{"formula": "1T-SiTe2", "xc": "rVV10", "V/N [Å³/atom]": 29}